According to r2SCAN+rVV10, CaSn₂As₂ (R-3m) has a centroid of the occupied As 4p PDOS (E_F = 0) of -3.59 eV. According to r2SCAN, trinickel phosphide (Ni₃P) (P4₂/n) has a formation energy of -0.42 eV per atom. In experiments on Ni3P (tetragonal, I-4), the formation enthalpy is -0.5703 eV/atom (298 K). According to r2SCAN, Sc₆Sb₂AsSe₃ (C2/m) has an average QTAIM atomic volume of Sc of 11.7 Å3, an average QTAIM atomic volume of Sb of 36.0 Å3, an average QTAIM atomic volume of As of 31.0 Å3 and an average QTAIM atomic volume of Se of 30.7 Å3. At the r2SCAN level, NbNiGa (P6₃/mmc) shows a gallium 4p occupation number per atom of 2.5 and a centroid of the occupied Ga 4p PDOS (E_F = 0) of -3.25 eV. At the r2SCAN+rVV10 level, CsTl₂AgBr₄ (Cmcm) shows an average QTAIM atomic volume of Cs of 40.2 Å3, an average QTAIM atomic volume of Tl of 32.2 Å3, an average QTAIM atomic volume of Ag of 23.8 Å3 and an average QTAIM atomic volume of Br of 40.1 Å3. At the r2SCAN level, recoil-free γ-ray resonance absorption by ruthenium-99 in Sc₃MoRu₄ (P4/mmm) shows a site-averaged isomer shift δ_IS (rel. to Ru metal) of -0.06 mm/s. According to r2SCAN, SrAgIn3 (I4mm) has a C11 of 72.1 GPa, a C12 of 23.8 GPa, a C13 of 44.4 GPa, a C33 of 76.2 GPa, a C44 of 22.4 GPa and a C66 of 22.8 GPa. According to r2SCAN+U, Co₂FeF₆ (C2/m) has a formation energy of -2.39 eV per atom.